α-AlF$_{3}$, bismuth substitutional on aluminum by r²SCAN => local magnetic moment on the Bi atom in charge state -1, within its PAW sphere 0.54 μB